{"compound": "zinc-blende GaAs", "space_group": "F-43m", "system": "Ga on As's site next to interstitial H, charge 0, spin 1/2, about Cs symmetry, nucleus: Ga with 4 As at 2.45 to 2.47 Å, 6.22 Å from the atom with the most spin, mean of 2 alike", "method": "HSE", "remark": "the isotropic part lacks core polarization", "⁶⁹Ga principal hyperfine coupling constant (smallest in magnitude) [MHz]": 25.3, "⁶⁹Ga A-tensor eigenvalue of intermediate magnitude [MHz]": 25.9, "largest-magnitude principal value of the ⁶⁹Ga hyperfine tensor [MHz]": 42.6}
{"compound": "wurtzite GaN", "space_group": "P63mc", "system": "Sc on Ga's site next to a vacancy of Ga, charge 0, spin 3/2, about Cs symmetry, nucleus: Ga with 4 N at 1.93 to 1.95 Å, 3.89 Å from the atom with the most spin", "method": "HSE", "remark": "the isotropic part lacks core polarization", "⁶⁹Ga principal hyperfine coupling constant (smallest in magnitude) [MHz]": -29.3, "⁶⁹Ga A-tensor eigenvalue of intermediate magnitude [MHz]": -32.4, "largest-magnitude principal value of the ⁶⁹Ga hyperfine tensor [MHz]": -33.2}
{"compound": "monoclinic gallium oxide", "system": "N at the O position next to Zn at the Ga position, charge +3, spin 1/2, on the Ga site with 4 O at a mean 1.84 Å and the O site with 3 Ga at a mean 1.91 Å, about Cs symmetry, nucleus: Ga with 6 O at 1.86 to 2.25 Å, 2.62 Å from the atom with the most spin", "method": "HSE", "remark": "the isotropic part lacks core polarization", "⁶⁹Ga principal hyperfine coupling constant (smallest in magnitude) [MHz]": 39.8, "⁶⁹Ga A-tensor eigenvalue of intermediate magnitude [MHz]": 40.4, "largest-magnitude principal value of the ⁶⁹Ga hyperfine tensor [MHz]": 48.7}
{"compound": "MgO", "space_group": "Fm-3m", "system": "Ga on Mg's site next to N on O's site, charge -1, spin 1/2, about C4v symmetry, nucleus: Ga with 1 N at 1.90 Å and 4 O at 2.22 Å, part of the defect and with the most spin", "method": "HSE", "remark": "this charge is never the stable one; the isotropic part lacks core polarization", "⁶⁹Ga principal hyperfine coupling constant (smallest in magnitude) [MHz]": 6164, "⁶⁹Ga A-tensor eigenvalue of intermediate magnitude [MHz]": 6164, "largest-magnitude principal value of the ⁶⁹Ga hyperfine tensor [MHz]": 6311}
{"compound": "diamond-cubic germanium", "system": "Ga at a substitutional site next to a vacancy, at the measured lattice, charge 0, spin 1/2, about Cs symmetry, nucleus: Ga with 3 Ge at 2.42 to 2.43 Å, part of the defect, 3.98 Å from the atom with the most spin", "method": "HSE", "remark": "sensitive to the k-mesh; the isotropic part lacks core polarization", "⁶⁹Ga principal hyperfine coupling constant (smallest in magnitude) [MHz]": 4.32, "⁶⁹Ga A-tensor eigenvalue of intermediate magnitude [MHz]": 5.89, "largest-magnitude principal value of the ⁶⁹Ga hyperfine tensor [MHz]": 7.70}
{"compound": "cubic gallium phosphide", "system": "Si at the P position, charge 0, spin 1/2, about Cs symmetry, nucleus: Ga with 1 Si at 2.36 Å and 3 P at 2.36 to 2.38 Å, 2.36 Å from the atom with the most spin", "method": "HSE", "remark": "probably depends on the cell's size; sensitive to the k-mesh; rough, as it's sensitive to the k-mesh; the isotropic part lacks core polarization", "⁶⁹Ga principal hyperfine coupling constant (smallest in magnitude) [MHz]": -38.2, "⁶⁹Ga A-tensor eigenvalue of intermediate magnitude [MHz]": -38.8, "largest-magnitude principal value of the ⁶⁹Ga hyperfine tensor [MHz]": -40.6}
{"compound": "HZO (HfZrO₄)", "space_group": "Pc", "system": "Al at the Zr position next to Ga at the Hf position, polar orthorhombic phase, Hf and Zr in alternate (001) planes, charge -1, spin 1/2, about C1 symmetry, nucleus: Ga with 5 O at 1.92 to 2.12 Å, part of the defect, 2.31 Å from the atom with the most spin", "method": "HSE", "remark": "this charge is never the stable one; the isotropic part lacks core polarization", "⁶⁹Ga principal hyperfine coupling constant (smallest in magnitude) [MHz]": -21.8, "⁶⁹Ga A-tensor eigenvalue of intermediate magnitude [MHz]": -22.2, "largest-magnitude principal value of the ⁶⁹Ga hyperfine tensor [MHz]": -22.8}
{"compound": "corundum (alumina)", "system": "Ga at the Al position next to La at the Al position, charge +2, spin 1, about C1 symmetry, nucleus: Ga with 5 O at 1.82 to 2.13 Å, part of the defect, 2.37 Å from the atom with the most spin", "method": "HSE", "remark": "the isotropic part lacks core polarization", "⁶⁹Ga principal hyperfine coupling constant (smallest in magnitude) [MHz]": -24.5, "⁶⁹Ga A-tensor eigenvalue of intermediate magnitude [MHz]": -25.6, "largest-magnitude principal value of the ⁶⁹Ga hyperfine tensor [MHz]": -27.9}